bilayer of GaSe-type GaInS2 (S-In-Ga-S from the bottom) on HfSe2 in AbC AbbA stacking, site order bottom to top, uppercase = anion, coherently strained layers / HSE06-D3(BJ) on r2SCAN+rVV10 geometries (remark: not checked against measurements) / electrostatic potential step Δφ across the slab (vacuum above minus below): 391.2 mV